{"compound": "monoclinic Mo2CoNiPt3", "space_group": "P2_1/m", "method": "DFT (r2SCAN)", "E_form [eV atom⁻¹]": -0.19}
{"compound": "monoclinic In4AlN5", "space_group": "P2_1", "method": "DFT (r2SCAN)", "E_form [eV atom⁻¹]": -0.39}
{"compound": "orthorhombic NbVS4", "space_group": "Pmma", "method": "HSE06+D3", "E_form [eV atom⁻¹]": -1.10}
{"compound": "monoclinic BeReN3", "space_group": "C2/m", "method": "DFT (r2SCAN)", "E_form [eV atom⁻¹]": -0.23}
{"compound": "cubic calcium gallate (CaGa2O4)", "space_group": "Fd-3m", "method": "DFT (r2SCAN)", "E_form [eV atom⁻¹]": -2.37}
{"compound": "orthorhombic V2SiO4", "space_group": "Fddd", "method": "DFT (r2SCAN)", "E_form [eV atom⁻¹]": -2.45}
{"compound": "orthorhombic SrLa3SbSe4", "space_group": "Pnma", "method": "DFT (r2SCAN)", "E_form [eV atom⁻¹]": -2.06}
{"compound": "cubic CsRa4B3N6", "space_group": "Im-3m", "method": "DFT (r2SCAN)", "E_form [eV atom⁻¹]": -0.95}
{"compound": "cubic RbTlGe2Te3", "space_group": "P2_13", "method": "r2SCANh", "E_form [eV atom⁻¹]": -0.35}
{"compound": "orthorhombic Pa2CrSi2", "space_group": "Pbam", "system": "spin-restricted", "method": "DFT (r2SCAN)", "E_form [eV atom⁻¹]": -0.37}
{"compound": "tetragonal Pt2ThO4", "space_group": "I4_1/a", "method": "DFT (r2SCAN)", "E_form [eV atom⁻¹]": -1.96}
{"compound": "VPt2Al3", "space_group": "C2/m", "method": "DFT (r2SCAN)", "E_form [eV atom⁻¹]": -0.88}
{"compound": "MnZrSe3", "space_group": "P-31c", "method": "r2SCAN+rVV10", "E_form [eV atom⁻¹]": -1.28}
{"compound": "tetragonal InTaS4", "space_group": "P4_122", "method": "r2SCAN+rVV10", "E_form [eV atom⁻¹]": -0.81}
{"compound": "rhombohedral Sc3InN4", "space_group": "R-3m", "method": "DFT (r2SCAN)", "E_form [eV atom⁻¹]": -1.59}
{"compound": "trigonal ZrSe4", "space_group": "P-3m1", "method": "r2SCAN+rVV10", "E_form [eV atom⁻¹]": -0.69}